Task: estimate the r²SCAN result for Cu₈SiGe (P4/m).
Answer: volumetric mass density 8.530 g/cm3, mean nearest-neighbor separation 2.502 Å, lattice constant a 5.680 Å, c 3.676 Å, average bond length from Ge to its 12 closest atoms 2.583 Å and average bond length from Si to its 12 closest atoms 2.536 Å

Task: estimate the HSE12s result for the (100) surface plane of alpha-Mg₂C₃ (13.2 Å thin film).
Answer: calculated minimum vertical band gap 2.025 eV

Task: estimate the GGA-PBEsol result for a Sb substitutional on Ge in Na₂TiGeO₅ (P4/nmm) (1 in every 4 substituted).
Answer: cell spin magnetic moment 1 μB and maximum spin magnetic moment on a single atom 0.123 μB

Task: estimate the HSE result for RbTlIn₂I₄ (P2/m).
Answer: shear modulus (VRH average) 5.53 GPa, E_VRH 14.51 GPa, Poisson's ratio from the Hill-averaged bulk and shear moduli 0.312, polycrystalline longitudinal elastic wave velocity v_l 2.089 km/s, transverse wave speed c_T in a polycrystalline solid 1.091 km/s and Debye temperature from elastic wave velocities 101.5 K